DFT results

r2SCAN+U gives AgMnP₂O₇ [P2₁/c, #14] a conduction-band effective mass of 6.50 m0.

DFT (r2SCAN) gives RbLiHgF4 [P21/m] a conduction-band effective mass of 0.69 m0.

r2SCAN+rVV10 predicts that C9H13N4NdO9 [P-1] has a conduction-band effective mass of 9.30 m0.

r2SCAN+rVV10 predicts that C₁₅H₁₆N₄O [P1̄, #2] has a conduction-band effective mass of 9.60 m0.